DFT results

- CsNaSnN2 in P-4m2: r²SCAN+rVV10 (remark: doubtful: so small a gap may close between the k-points) computed bandgap energy 0.08 eV
- Sb₂Te₂Se, 2D sheet, +2% in-plane biaxial strain: HSE06@PBE ionization potential (IP) 5.25 eV
- MoS₂, 2D sheet, +2.4% in-plane biaxial strain: BLYP lowest optical phonon frequency at Γ (imaginary shown as negative) 252.9 cm⁻¹
- ZrSi₅C₃Ge₃ in Pm, external pressure of 16 GPa: DFT (PBEsol) electronic density of states near the Fermi level (within about 0.4 eV) 0.252 states/eV per atom
- LaAlO₃ in Imma: LAK computed lowest direct band-gap energy E_dir 4.585 eV [lab value: LaAlO3 (perovskite, R-3c): band gap = 5.6 eV]
- Li₃TaSe₂Te₂ in F-43m: MACE-MPA-0 (machine-learned potential) incompressibility 15 GPa
- B2 TiPt in Pm-3m: DFT-LDA electronic density of states near the Fermi level (within about 0.2 eV) 1.413 states/eV per atom, avg. Fermi velocity vF 3.938 10⁵ m/s
- ordered Hf₀.₆₂₅Zr₀.₃₇₅N in Cm, -3% uniaxial deformation along [010], cell otherwise fixed: PET-OMAD-S (machine-learned potential) strain energy Es 15.14 meV atom⁻¹, axial stress under uniaxial loading (tensile positive) -14.47 GPa
- Bi₂InSbTe₆, 2D sheet: DFT (r2SCAN) (remark: doubtful) electron affinity 4.53 eV
- La₃Pt₃As₄ in I-43d: DFT (r2SCAN) density 9.563 g cm⁻³, mean nearest-neighbor separation 2.772 Å, lattice parameter a 9.669 Å, mean distance d_avg of the 3 nearest atoms from the As site 2.691 Å
- Sn3Ge2Si in Cm, -2.4% uniaxial strain along [100]: DFT (PBEsol) electronic density of states near the Fermi level (within about 0.2 eV) 0.075 states/eV per atom, strain energy Es 5.080 meV atom⁻¹, axial stress under uniaxial loading (tensile positive) -2.353 GPa
- MnFe₂Pd₃ in P4/mmm, applied [001]–[100] shear of +3%: PET-OMat-S (machine-learned potential) strain energy Es 3.506 meV atom⁻¹, shear stress 2.628 GPa
- GaSbSeTe2, sheet: DFT (PBEsol) lowest optical phonon frequency at Γ (imaginary shown as negative) -25.25 cm⁻¹
- cubic perovskite SrTiO₃, +0.8% biaxial strain parallel to (001): PET-OMat-S (machine-learned potential) strain energy Es 1.646 meV atom⁻¹, average in-plane stress (tensile positive) 2.657 GPa
- Ca₂ScNbO₆ in Pmm2: SevenNet-0 (machine-learned potential) average volume per atom 14.0 Å³ per atom
- zinc-blende Si₀.₅Ge₀.₅, -1.6% biaxial strain parallel to (110): WC strain energy Es 6.572 meV atom⁻¹, average in-plane stress (tensile positive) -3.074 GPa